## the reaction HCOOH* → HCOO* + H* on Mo(321) precovered with 2.4 (Cp) per nm², 1.67 nm² cell
RPBE//rev-vdW-DF2 results
remark: not checked against measurements; the layer has a lower arrangement that the search missed
energy of reaction with all species adsorbed separately: -1.37 eV

## reaction NiCp(NO)* → Ni(cyclo[CCHCHCHCH])(NO)* + H* on Ni/Si-terminated NiSi(010) (axes b < a < c)
r²SCAN+rVV10//rev-vdW-DF2 results
remark: this method puts whole depositions too far uphill; an adsorbate's ring lies on the surface, and has nearly left its metal
energy of reaction with all species adsorbed separately: -0.29 eV

## step in which adsorbed CH₃C and adsorbed O react to give adsorbed CH₂C and adsorbed OH on Rh(100)
optB88-vdW//rev-vdW-DF2 results
remark: not checked against measurements
energy of reaction with all species adsorbed separately: 0.13 eV

## cleavage of the ring–O bond in cyclo[C(CH₃)CH(O)CHCHCH]*, giving (MeCp)* and O*, on the (100) face of iridium
r²SCAN+rVV10//rev-vdW-DF2 results
remark: not checked against measurements
energy of reaction with all species adsorbed separately: -0.74 eV

## MgF2(110), ligand transfer F* + GaCl3 → Cl* + GaFCl2, which hands Cl to a top Mg atom (originally bonded to 5 F), 1.58 nm² cell
HSE06-D3(BJ)//r²SCAN+rVV10 results
remark: not checked against measurements; the ligand ends on another atom
energy of reaction between the separated reactants and the separated products: 0.65 eV

## otherwise clean Si(001)-2×1, with its top layer of Ge, reaction SbH* → Sb* + H* (decomposition of an adsorbed fragment; the group's H moves to a surface Ge atom that is two bonds from its site) bridging the two atoms of one dimer (Ge and Ge), 2.36 nm² cell
r²SCAN+rVV10 results
remark: not checked against measurements; the path was followed in a higher electronic state
reaction energy ΔE: -0.05 eV

## surface reaction CH₄(a) → CH₃(a) + H(a) on Ru(101̄5) at a pre-existing CH₃ coverage of 7.4 nm⁻², 1.35 nm² of surface per periodic cell
r²SCAN+rVV10//rev-vdW-DF2 results
remark: not checked against measurements
energy of reaction with all species adsorbed separately: 0.42 eV

## H-free amorphous silicon oxycarbide with 9 at.% C (Si₄₂C₁₀O₆₄ model), reaction Si-O + H2S → Si-SH + H-O of one molecule with one Si-O bond, one site selected for a low-lying transition state and product, d(Si–O) = 1.67 Å, ∠Si–O–Si = 133°, attacked Si with 4 O neighbors, leaving O with 2 Si
r²SCAN+rVV10 results
remark: this method missed its lab check on reaction energies; the glass is a bond-switching model
overall reaction energy from the free gas molecule and guest-free glass to the product (negative if downhill): -0.90 eV

## Al(CH₃)Cl₂* → Al(CH₃)Cl* + Cl* on Al/Ru-terminated RuAl(110)
RPBE//rev-vdW-DF2 results
remark: this method puts whole depositions too far uphill
energy of reaction with all species adsorbed separately: 0.02 eV

## the reaction C2H2* → 2 CH* on Al/Co-terminated CoAl(110) precovered with 4.4 AlCl per nm², 0.91 nm² cell
rev-vdW-DF2 results
remark: not checked against measurements
energy of reaction with all species adsorbed separately: 0.42 eV

## OH-terminated α-cristobalite SiO₂(101) with 4.9 OH nm⁻² as single silanols, reaction Zr-O-H* + TiCl4 → Zr-O-TiCl3* + HCl (next cycle's ligand exchange; following O-H* + ZrCl4 → O-ZrCl3* + HCl and then O-ZrCl3* + H2O → O-ZrCl2(OH)* + HCl and then O-ZrCl2(OH)* + H2O → O-ZrCl(OH)2* + HCl and then O-ZrCl(OH)2* + H2O → O-Zr(OH)3* + HCl; the grafted Zr is bonded to one O and one OH of the surface), calculated in a cell of 1.63 square nanometers
HSE06-D3(BJ)//r²SCAN+rVV10 results
remark: not checked against measurements; other bonds change too
net energy change from isolated reactants to isolated products: -0.32 eV
energy change on going from infinitely separated reactants to surface-bound products, before any desorb: -0.58 eV
energy change on desorption of the product molecule (adsorbed → gas): 0.26 eV

## SiH₃Br* dissociation to SiH₃* + Br* over Si-terminated HfSi(210) (lattice constants b < c < a)
rev-vdW-DF2 results
remark: not checked against measurements
energy of reaction with all species adsorbed separately: -0.34 eV